Simulation summary

optB86b-vdW run on WGeSi (space group I4mm), (110) face, d_slab = 9.3 Å finished: work function = 4.57 eV
r2SCAN run on indium bismuthide (space group P6_3/mmc), (11-20) face, d_slab = 6.5 Å finished: work function = 4.55 eV